Calculated properties

Formula	Symmetry	System	Functional	Remark	Result
cubic calcium ruthenium hydride (Ca2RuH6)	Fm-3m	-	GW (G0W0 from r²SCAN)	-	computed smallest valence-to-conduction band gap at the same k-point 4.063 eV
rhombohedral yttrium nickel selenide (Y2Ni2Se)	R-3m	(10-11) slab, d_slab = 13.4 Å	DFT-HSE06	-	net spin moment 0.1 Bohr magnetons per atom
tetragonal Ni-Au-Zn compound NiAu4Zn3	P4/mmm	neutral missing gold atom (V_Au) (next to 6 Au and 8 Zn), 32-atom supercell	DFT-r2SCAN	-	density of electronic states g(E) within roughly 0.4 eV on either side of the Fermi level 0.435 states/eV per atom
MoNi2	P6/mmm	-	DFT-PBEsol	-	second-order elastic constant C13 129.8 GPa; second-order elastic constant C33 529.1 GPa; second-order elastic constant C44 73.09 GPa; Hill-averaged Poisson ratio 0.318; polycrystalline P-wave velocity 6.393 km s⁻¹; speed of sound (shear waves, polycrystal) 3.304 km s⁻¹
Mn2TiSe4	P1	Sb substituting for Se (next to 3 Mn and 1 Ti), 1 in 20	r²SCAN+rVV10	-	density of electronic states g(E) within roughly 0.4 eV on either side of the Fermi level 0.358 states/eV per atom; spin polarization near the Fermi level 63.08 %; total spin magnetic moment of the cell 48.98 μB; max. atomic spin moment ms 4.446 μB
monoclinic tin telluride (Sn5Te6)	C2/m	(110) slab, d_slab = 6.2 Å	WC	-	work function 4.5 eV
orthorhombic strontium rhodium bismuth antimonide (Sr2Rh4BiSb3)	C222	neutral missing strontium atom (V_Sr), 30-atom supercell	DFT-HSE06	-	density of electronic states g(E) within roughly 0.4 eV on either side of the Fermi level 0.557 states/eV per atom
Y8GeAs4S3	R-3m	neutral Y vacancy (next to 3 As, 1 Ge and 2 S), 32-atom cell, from the pure elements	DFT (LDA)	doubtful: it includes the strain energy of another functional's geometry	formation energy 4.8 eV
Sc2Se2Te	Immm	(100) surface, 7.8 Å film	DFT-PBEsol	-	valence band maximum below the vacuum level 4.8 eV
rhombohedral Hg2Zn3Se2Te3(11-20) surface	R3m	d_slab = 6.5 Å	DFT-r2SCAN	-	conduction band minimum below the vacuum level 4.1 eV
hexagonal copper hydride (CuH)	P63mc	platinum dopant on a copper site (Pt_Cu), sublattice concentration 1/18	PET-OMAD-S (machine-learned potential)	-	substitutional energy -0.2 eV
orthorhombic strontium copper oxide (SrCuO2)	Cmcm	platinum dopant on a copper site (Pt_Cu), sublattice concentration 1/8	DFT-PBEsol	-	density of electronic states g(E) within roughly 0.4 eV on either side of the Fermi level 0.205 states/eV per atom
monoclinic magnesium zinc sulfide (MgZn2S3)	Cm	indium dopant on a zinc site (In_Zn), sublattice concentration 1/10	DFT-HSE06	-	computed width of the largest electronic gap close to EF 2.252 eV; computed E_LUMO − E_HOMO 0.486 eV; total spin magnetic moment of the cell 1 μB; max. atomic spin moment ms 0.278 μB
cubic lutetium fluoride (LuF3)	Pm-3m	sulfur dopant on a fluorine site (S_F), sublattice concentration 1/24	DFT-r2SCAN	-	total spin magnetic moment of the cell 1 μB
A15 Mo3Ge	-	niobium dopant on a germanium site (Nb_Ge), dopant: Nb, 25%	DFT-r2SCAN	-	unit-cell parameter a 4.977 angstrom; avg. dopant–NN distance (12 neighbors) 2.828 angstrom; relative change in volume per atom 2.603 %
orthorhombic hafnium zirconium vanadium antimonide (Hf5ZrVSb2)	Amm2	-	DFT-PBEsol	-	mean Hf–neighbor distance (2 nearest neighbors) 2.836 angstrom
rhombohedral cadmium sulfide (CdS)	R3m	(11-20) slab, d_slab = 4.1 Å	DFT-HSE06	-	average nearest-neighbor distance ⟨dNN⟩ 2.460 angstrom; slab thickness between the outermost nuclei 2.450 angstrom; closest atom–atom distance 2.457 angstrom
monoclinic Sr-Cu-Al compound Sr3Cu9Al2	C2/m	iron dopant on a copper site (Fe_Cu) (4-fold site), sublattice concentration 1/18	DFT-r2SCAN	-	unit-cell parameter a 10.85 angstrom; b 12.58 angstrom; c lattice constant 4.138 angstrom; avg. dopant–NN distance (4 neighbors) 2.519 angstrom; relative change in volume per atom -0.069 %
tetragonal magnesium yttrium tin nitride (Mg2YSnN)	P4/mmm	-	DFT-HSE06	-	density of electronic states g(E) within roughly 0.4 eV on either side of the Fermi level 0.053 states/eV per atom
tetragonal NiTeO	P4/nmm	palladium dopant on a nickel site (Pd_Ni), sublattice concentration 1/8	DFT-PBEsol	doubtful	avg. dopant–NN distance (4 neighbors) 2.405 angstrom
WRh3	P63/mmc	Ir substituting for Rh, 1 in 18	DFT-PBEsol	doubtful: the average over energy may be far from the value at the Fermi level itself, and can even change the other way	density of electronic states g(E) within roughly 0.4 eV on either side of the Fermi level 0.691 states/eV per atom
tetragonal nickel zinc germanide (Ni6ZnGe)	P4/mmm	-	DFT-PBEsol	-	average volume per atom 11 A^3/atom
BaSe2S	P-421m	(100) surface, 14.1 Å film	PBEsol+D3(BJ)	-	valence band maximum below the vacuum level 5.0 eV
monoclinic indium aluminum arsenide (In2Al3As5)	Cm	(010) slab, d_slab = 8.3 Å	r²SCAN+rVV10	-	conduction band minimum below the vacuum level 4.0 eV